First-principles data

PBE run on Li2BiNbO6 (R-3), +1% biaxial strain in the (0001) plane (remark: doubtful) finished: harmonic mean of the directional hole effective masses = 2.125 m_0
PBEsol run on tetragonal LaCuHf2O6 (P4/mmm) (remark: doubtful) finished: harmonic mean of the directional hole effective masses = 3.197 m_0